First-principles data

Hf3TiS2Se6 [C2/m], neutral S vacancy, 36-atom cell; r2SCAN+D3(BJ); average outward relaxation of the first-neighbor shell around the defect 0.378 Å; displacement d_max of the most displaced host atom 0.389 Å